| Compound | Space group | Functional | Result |
|---|---|---|---|
| PuBa₂O₃N | Immm, No. 71 | r2SCAN meta-GGA | average QTAIM charge of Ba 1.53 e; average QTAIM charge of Pu 2.31 e; average QTAIM charge of O -1.33 e; average QTAIM charge of N -1.37 e |
| In₅Cr₂Hf₄ | P2/m, No. 10 | r2SCAN meta-GGA | average QTAIM charge of Hf 1.04 e; average QTAIM charge of Cr -0.71 e; average QTAIM charge of In -0.55 e |
| ULi₂Cs₃Br₉ | P3̄m1, No. 164 | r²SCAN+U | average QTAIM charge of Cs 0.87 e; average QTAIM charge of Li 0.91 e; average QTAIM charge of U 2.24 e; average QTAIM charge of Br -0.74 e |
| Ga₅AuTi₆ | Immm, No. 71 | r2SCAN meta-GGA | average QTAIM charge of Ti 1.02 e; average QTAIM charge of Au -1.70 e; average QTAIM charge of Ga -0.89 e |
| C₇H₁₂O₄ | C2, No. 5 | r²SCAN+rVV10 | average QTAIM charge of C 0.44 e; average QTAIM charge of H 0.14 e; average QTAIM charge of O -1.19 e |
| CoSrPH | P4/nmm, No. 129 | r2SCAN meta-GGA | average QTAIM charge of Sr 1.45 e; average QTAIM charge of Co 0.13 e; average QTAIM charge of P -0.84 e; average QTAIM charge of H -0.74 e |
| ZnSn₃P₄O₁₄ | P2₁/c, No. 14 | r2SCAN meta-GGA | average QTAIM charge of Zn 1.45 e; average QTAIM charge of Sn 1.52 e; average QTAIM charge of P 3.88 e; average QTAIM charge of O -1.54 e |
| Pd₆HfSc₅ | Immm, No. 71 | r2SCAN meta-GGA | average QTAIM charge of Sc 1.60 e; average QTAIM charge of Hf 1.66 e; average QTAIM charge of Pd -1.61 e |
| La6Sn2CO | Fm-3m | r2SCAN meta-GGA | average QTAIM charge of La 1.26 e; average QTAIM charge of Sn -1.99 e; average QTAIM charge of C -2.07 e; average QTAIM charge of O -1.48 e |
| Fr5AuH4 | Immm | r²SCAN+rVV10 | average QTAIM charge of Fr 0.76 e; average QTAIM charge of Au -0.80 e; average QTAIM charge of H -0.76 e |
| VPbKBr₆ | P3̄1c, No. 163 | r²SCAN+U+rVV10 | average QTAIM charge of K 0.85 e; average QTAIM charge of Pb 1.22 e; average QTAIM charge of V 1.65 e; average QTAIM charge of Br -0.62 e |
| InRu₅Hf₂B₂ | P4/mbm, No. 127 | r2SCAN meta-GGA | average QTAIM charge of Hf 1.75 e; average QTAIM charge of Ru -0.64 e; average QTAIM charge of In 0.35 e; average QTAIM charge of B -0.32 e |
| CaMgZn11 | C2/m | r2SCAN meta-GGA | average QTAIM charge of Ca 1.35 e; average QTAIM charge of Mg 1.53 e; average QTAIM charge of Zn -0.26 e |
| Ga₂CdI₂Br₂ | C2/m, No. 12 | r²SCAN+rVV10 | average QTAIM charge of Cd 0.95 e; average QTAIM charge of Ga 0.63 e; average QTAIM charge of I -0.50 e; average QTAIM charge of Br -0.61 e |
| Rh₄NbZr₅ | P4/mmm, No. 123 | r2SCAN meta-GGA | average QTAIM charge of Zr 1.39 e; average QTAIM charge of Nb -0.65 e; average QTAIM charge of Rh -1.58 e |
| NpBaLiSe₃ | Cmcm, No. 63 | r²SCAN+rVV10 | average QTAIM charge of Li 0.87 e; average QTAIM charge of Ba 1.47 e; average QTAIM charge of Np 1.77 e; average QTAIM charge of Se -1.37 e |
| VB | Pnma, No. 62 | r2SCAN meta-GGA | average QTAIM charge of V 1.10 e; average QTAIM charge of B -1.10 e |
| Ca₂SiS₈O₂₈ | P2₁/c, No. 14 | r2SCAN meta-GGA | average QTAIM charge of Ca 1.75 e; average QTAIM charge of Si 3.37 e; average QTAIM charge of S 4.01 e; average QTAIM charge of O -1.39 e |
| PdCaSrSi₃ | Fmmm, No. 69 | r2SCAN meta-GGA | average QTAIM charge of Sr 1.39 e; average QTAIM charge of Ca 1.42 e; average QTAIM charge of Pd -1.11 e; average QTAIM charge of Si -0.57 e |
| Ba2IrN | I-42d | r²SCAN+rVV10 | average QTAIM charge of Ba 0.94 e; average QTAIM charge of Ir -0.59 e; average QTAIM charge of N -1.29 e |
| NiPtCuAl | F-43m | r2SCAN meta-GGA | average QTAIM charge of Ni -0.34 e; average QTAIM charge of Pt -1.91 e; average QTAIM charge of Cu 0.19 e; average QTAIM charge of Al 2.07 e |
| KNp(AsO4)2 | C2/m | r²SCAN+U | average QTAIM charge of K 0.91 e; average QTAIM charge of Np 2.86 e; average QTAIM charge of As 2.81 e; average QTAIM charge of O -1.17 e |
| BaZr2N3 | Immm | r2SCAN meta-GGA | average QTAIM charge of Ba 1.26 e; average QTAIM charge of Zr 2.12 e; average QTAIM charge of N -1.83 e |
| LaAuSn2 | Immm | r2SCAN meta-GGA | average QTAIM charge of La 1.49 e; average QTAIM charge of Au -1.16 e; average QTAIM charge of Sn -0.17 e |
| Ca₉O₂F₁₄ | P3̄, No. 147 | r2SCAN meta-GGA | average QTAIM charge of Ca 1.65 e; average QTAIM charge of O -1.45 e; average QTAIM charge of F -0.86 e |
| PdFe₃P₂ | Pmc2₁, No. 26 | r2SCAN meta-GGA | average QTAIM charge of Fe 0.45 e; average QTAIM charge of Pd -0.09 e; average QTAIM charge of P -0.63 e |
| GaMnSr₂Te₅ | Cmc2₁, No. 36 | r²SCAN+rVV10 | average QTAIM charge of Sr 1.48 e; average QTAIM charge of Mn 0.97 e; average QTAIM charge of Ga 0.69 e; average QTAIM charge of Te -0.92 e |
| ZnTa₂P₆O₂₁ | P2₁/c, No. 14 | r2SCAN meta-GGA | average QTAIM charge of Zn 1.52 e; average QTAIM charge of Ta 3.18 e; average QTAIM charge of P 3.91 e; average QTAIM charge of O -1.49 e |
| wurtz-kesterite ZnAg₂SiS₄ | - | r2SCAN meta-GGA | average QTAIM charge of Ag 0.45 e; average QTAIM charge of Zn 0.99 e; average QTAIM charge of Si 2.68 e; average QTAIM charge of S -1.14 e |
| RbCaZnF6 | Imma | r2SCAN meta-GGA | average QTAIM charge of Rb 0.93 e; average QTAIM charge of Ca 1.70 e; average QTAIM charge of Zn 1.72 e; average QTAIM charge of F -0.72 e |
| VMg₆O₈ | Fm3̄m, No. 225 | r²SCAN+U | average QTAIM charge of Mg 1.75 e; average QTAIM charge of V 2.17 e; average QTAIM charge of O -1.58 e |
| ZnRh₂Sr₃ | R3̄c, No. 167 | r2SCAN meta-GGA | average QTAIM charge of Sr 1.25 e; average QTAIM charge of Rh -1.58 e; average QTAIM charge of Zn -0.60 e |